First-principles data

tetragonal LaThN2I in I4mm, No. 107 by r2SCAN+rVV10, from the elastic constants -> polycrystalline longitudinal sound velocity 3.43 km/s, polycrystalline transverse sound velocity 1.91 km/s, Debye characteristic temperature from elastic data 198 K